Simulation summary

Formula & System & Method & Remark & Thermochemical threshold E$_{th}$(0 K) [eV] \\
\hline
gas-phase dissociative electron attachment e⁻ + Ir(acac)3 → Ir(acac)2 + acac⁻ & acac: acetylacetonato & r2SCAN-D4//ωB97X-D3(BJ) & not checked against measurements & 0.67 \\
electron-impact ion-pair formation from gas-phase Co(SiCl$_{3}$)(CO)$_{3}$ producing Co(SiCl$_{3}$)(CO)$_{2}$⁻ and CO⁺ & - & PBE0-D3(BJ)//ωB97X-D3(BJ) & not checked against measurements; the double hybrid and the other functionals disagree & 12.71 \\
fragmentation of an isolated As(CF$_{3}$)$_{2}$ molecule into As(CF$_{3}$)⁻ and CF$_{3}$ upon electron attachment & - & B2GP-PLYP-D3(BJ)//ωB97X-D3(BJ) & not checked against measurements & 0.68 \\
Cl⁺ + V + 2e⁻ channel in the electron ionization of gas-phase VCl & - & PBE0-D3(BJ)//ωB97X-D3(BJ) & not checked against measurements; a ground state's spin is unsure & 17.65 \\
electron-induced dipolar dissociation of gaseous CrF$_{5}$ into F⁻ and CrF$_{4}$⁺ & - & PBE0-D3(BJ)//ωB97X-D3(BJ) & not checked against measurements & 9.95 \\
the gas-phase dissociative ionization e⁻ + Cu(NH2)(acac) → Cu(acac) + NH2⁺ + 2 e⁻ & acac: acetylacetonato & B2GP-PLYP-D3(BJ)//ωB97X-D3(BJ) & not checked against measurements; the double hybrid and the other functionals disagree & 12.75 \\
the gas-phase ion-pair formation e⁻ + Ga(CH2SiMe3)Cl2 → GaCl2⁻ + CH2SiMe3⁺ (rearranged) + e⁻ & - & PBE0-D3(BJ)//ωB97X-D3(BJ) & not checked against measurements & 6.61 \\
gas-phase dissociative electron attachment e⁻ + SiH3(Me-amd) → SiH3⁻ + Me-amd & Me-amd: N,N'-dimethylacetamidinato & CCSD(T)//ωB97X-D3(BJ) & not checked against measurements & 2.56 \\